First-principles data

- Ga2O3 with an amorphous structure, Ga atom (bonded to 4 O at 1.82 to 1.89 Å), non-defective cell, melt-quench realization 6: LAK on r²SCAN geometries (remark: such values missed their lab check; a learned potential made the glass) NQCC C_Q for Ga-71 14.7 MHz
- a-In–Ga–Zn–O with cation ratio In:Ga:Zn = 1:3:2, Ga atom (bonded to 5 O at 1.88 to 2.01 Å), non-defective cell, melt-quench realization 8: LAK on r²SCAN geometries (remark: such values missed their lab check; a learned potential made the glass) NQCC C_Q for Ga-71 24.3 MHz
- a-Ga-Zn-O (cation ratio Ga:Zn = 2:1), Ga atom (bonded to 4 O; 3.26 Å from the defect) at interstitial H (charge +1; as a hydroxyl; nearest metals Ga at 2.5 Å, Zn at 2.6 Å, Ga at 3.2 Å, Zn at 3.3 Å and Ga at 3.3 Å): r2SCAN (remark: such values missed their lab check; a learned potential made the glass; includes a lasting rearrangement of the glass) NQCC C_Q for Ga-71 -15.7 MHz, asymmetry parameter of the nuclear quadrupole interaction 0.30
- a-Ga-Zn-O (cation ratio Ga:Zn = 1:1), Ga atom (bonded to 4 O at 1.83 to 1.86 Å), non-defective cell, melt-quench realization 8: r²SCAN with semicore states (remark: such values missed their lab check; a learned potential made the glass) NQCC C_Q for Ga-71 6.3 MHz